We ran r2SCAN+SOC on tetragonal Co1 Ni1 Y2 in P4/mmm, no. 123 and found that its D(E) averaged from about 0.2 eV below to about 0.2 eV above E$_F$ is 0.508 states/eV per atom, its max. atomic spin moment m$_s$ is 1.441 Bohr magnetons and its max. abs. orbital moment on a single atom is 0.050 Bohr magnetons.
When rhombohedral Al3 As7 In2 Tl2 in R3m, no. 160 is calculated with DFT-PBEsol, the E$_f$ is -0.16 eV per atom.
We ran DFT-HSE06 on monoclinic Ag3 Ga2 La1 O6 in C2/m, no. 12 (+2% strain applied along the [100] axis) and found that its calculated band gap is 2.22 eV.
When monoclinic Ca1 Hf1 Na2 Te4 in P2/m, no. 10 (+2% (010) biaxial strain, out-of-plane dimension fixed) is calculated with DFT-r2SCAN, the strain energy E$_s$ is 5.301 meV/atom and the mean in-plane stress (negative in compression) is 1.322 GPa.
We ran DFT-r2SCAN on orthorhombic B1 In5 P5 Sb1 in Pmm2, no. 25 and found that its mean atomic volume is 24.4 Å3/atom.
We ran DFT-r2SCAN on monoclinic Cd1 Pb3 Se1 Te3 in Cm, no. 8 ((001) biaxial strain, ε = +2%) and found that its cell length a is 15.11 angstrom, its b is 4.530 angstrom, its lattice parameter c is 7.761 angstrom, its density is 7.539 g cm⁻³, its mean nearest-neighbour (NN) spacing is 3.024 angstrom and its minimum first-shell coordination distance d$_{min}$ of Cd is 2.779 angstrom.
When Co5GaC2 in Immm (+0.5% biaxial strain in the (001) plane) is calculated with DFT-PBEsol, the net magnetization is 0.00 μB per atom.
We ran rMS-RPBEl on monoclinic F1 N5 Y6 in C2/m, no. 12 and found that its D(E) averaged from about 0.4 eV below to about 0.4 eV above E$_F$ is 0.204 states/eV per atom.
When tetragonal Al1 Mn3 Nb2 in P4/mmm, no. 123 (lattice fixed to that of V$_2$Mn$_3$Al) is calculated with DFT-r2SCAN, the mean nearest-neighbour (NN) spacing is 2.604 angstrom and the average of the 8 shortest interatomic distances from the Nb site is 2.644 angstrom.
We ran SG4 on rhombohedral Cd1 Hg1 S1 Te1 in R3m, no. 160 ((0001) biaxial strain, ε = +1%) and found that its strain energy E$_s$ is 1.234 meV/atom and its mean in-plane stress (negative in compression) is 0.739 GPa.
We ran HSE06+BSE on antiperovskite Li$_3$SeH ((111) biaxial strain, ε = -0.5%) and found that its binding energy of the first direct exciton is 0.374 eV, its spectral position of the lowest-energy bright exciton is 4.715 eV and its refractive index at 589 nm including excitonic effects is 2.610.
When trigonal Ag2 Na1 Rb1 Te2 in P$\bar{3}$m1, no. 164 is calculated with DFT-HSE06, the density is 5.285 g cm⁻³, the mean nearest-neighbour (NN) spacing is 3.032 angstrom, the cell length a is 4.807 angstrom and the average of the 12 shortest interatomic distances from the Na site is 3.332 angstrom.
When tetragonal strontium hafnate in I4/mcm, no. 140 (-0.75% strain applied along the [110] axis) is calculated with DFT-r2SCAN, the mean atomic volume is 13.5 Å3/atom.
We ran DFT (LDA) on CsInSe in P4/nmm and found that its strong-absorption onset (α = 10 μm⁻¹) is 1.802 eV, its reflectance (589 nm) is 35.07 %, its RI at 589 nm is 3.759, its extinction coefficient at 589 nm is 0.713, its RI at 193 nm is 1.163 and its extinction coefficient at 193 nm is 1.280.
We ran DFT-HSE06 on orthorhombic Ba2 Cu1 Pt1 in Amm2, no. 38 and found that its E$_f$ is -0.47 eV per atom.
When TaCo4Si5 in P4/mmm (on the lattice of TaCo4Al5) is calculated with PET-OMat-S (machine-learned potential), the c$_{44}$ is 33.18 GPa, the Poisson's ratio (Voigt–Reuss–Hill average) is 0.418, the polycrystalline P-wave velocity is 4.837 km s⁻¹, the speed of sound (shear waves, polycrystal) is 1.812 km s⁻¹ and the Θ$_D$ (elastic) is 263.1 K.
We ran DFT-r2SCAN on orthorhombic Mg6 Pt5 Rh1 in Cmmm, no. 65 (-1.5% strain applied along the [010] axis) and found that its mean atomic volume is 15.2 Å3/atom.
When Cs2PbF2I4 in I4/mmm is calculated with DFT-HSE06 (remark: doubtful: two programs disagree under PBEsol), the calculated band gap is 1.30 eV.
When monoclinic I5 Tl1 Zn2 in C2, no. 5 is calculated with DFT-HSE06, the m$_e$* is 0.85 m₀.
When monoclinic Bi1 Co2 In2 Ni2 Sb1 in Pm, no. 6 is calculated with DFT-PBEsol, the mean atomic volume is 17.1 Å3/atom.
When monoclinic ordered RbTe$_{0.75}$Se$_{0.25}$ in Pm, no. 6 ((001) biaxial strain, ε = -3%) is calculated with GLLB-SC, the m$_e$* is 1.03 m₀.
We ran DFT-PBEsol on TiV5W2 in I4/mmm and found that its mean atomic volume is 14.0 Å3/atom.
When rhombohedral Co2 Cu1 In2 in R3m, no. 160 is calculated with MACE-MPA-0 (machine-learned potential), the G$_{VRH}$ is 24.44 GPa, the polycrystalline Young's modulus (Hill) is 67.53 GPa, the c$_{11}$ is 118.2 GPa, the c$_{12}$ is 80.14 GPa, the c$_{13}$ is 75.34 GPa and the c$_{33}$ is 166.3 GPa.
We ran DFT-HSE06 on rhombohedral Pd3 Se5 W1 in R3, no. 146 and found that its D(E) averaged from about 0.2 eV below to about 0.2 eV above E$_F$ is 0.320 states/eV per atom.
When NpSb2 in P4/nmm is calculated with PET-OMat-S (machine-learned potential) (remark: not the ground state; without LO-TO splitting), the highest-frequency Γ mode without LO–TO splitting is 140 cm^-1.
When trigonal Ba1 Ni1 O2 in P3$_1$21, no. 152 is calculated with DFT-HSE06, the calculated band gap is 2.56 eV.
When Hg2Ge2PAs3 in C2 (+1% biaxial strain in the (001) plane) is calculated with PET-OMat-S (machine-learned potential), the strain energy E$_s$ is 1.706 meV/atom and the mean in-plane stress (negative in compression) is 1.028 GPa.
When cubic Co4 Ir1 Zr1 in F$\bar{4}$3m, no. 216 (+1.5% strain applied along the [001] axis) is calculated with OFR2, the net magnetization is 1.03 μB per atom.
When Ga2AlAsN2 in C2221 is calculated with DFT-r2SCAN, the mean atomic volume is 14.3 Å3/atom.
When rhombohedral Cr1 Fr1 S2 in R$\bar{3}$m, no. 166 (all spins aligned parallel) is calculated with TASK, the max. atomic spin moment m$_s$ is 3.399 Bohr magnetons.
When tetragonal Ba1 Cu2 O2 in I4$_1$/amd, no. 141 (+3% strain applied along the [001] axis) is calculated with B3PW91, the calculated E$_g$^dir is 3.357 eV.
When MgPt2 in Fd-3m is calculated with DFT-r2SCAN, the calculated band gap is 0.00 eV.